Simulation summary

compound  symmetry  case  functional  remark  surface energy [J/m2]
NpIr2Si2  P4/nmm  (100) surface, 8.2 Å film  DFT-r2SCAN  not the ground state; doubtful: it includes the strain energy of another functional's geometry  1.77